Computed values

| crystal | space group | case | functional | remark | result |
|---|---|---|---|---|---|
| orthorhombic Sb2Se3 | Pnma | Ga on Sb's site, on the 4c site with 5 Se neighbours at a mean 2.84 Å | HSE06 | a further charge may be stable; a charge may not be stable | upper limit of the stable charge-state range 0.00 e |
| HfO2 | Pca21 | interstitial Ag | DD-RSH-CAM | a further charge may be stable; a lower state may be missing; the carriers may be the host's own; this method missed its lab check | upper limit of the stable charge-state range 3 e; lower end of the stable charge-state range -1 e |
| hexagonal gallium mononitride | - | Mg at an interstitial site | r2SCAN with HSE06 band edges | a further charge may be stable; a lower state may be missing | upper limit of the stable charge-state range 2 e; lower end of the stable charge-state range 0.00 e |
| monoclinic zirconium(IV) oxide | - | Mo at an interstitial site | DD-RSH-CAM | a lower state may be missing; a further charge may be stable; this method missed its lab check | upper limit of the stable charge-state range 6 e; lower end of the stable charge-state range 0.00 e |